* Ag2Al3 (space group No. 164), -3% uniaxial strain along [0001]: r²SCAN lattice constant a 4.381 Å, lattice constant c 5.211 Å, density 5.688 g/cm³, mean distance to the nearest neighbour 2.542 Å, shortest distance from Al to its first shell of neighbours 2.509 Å, longest distance from Al to its first shell of neighbours 3.121 Å
* NbMoCN (space group No. 160): WC volume 10.7 Å³/atom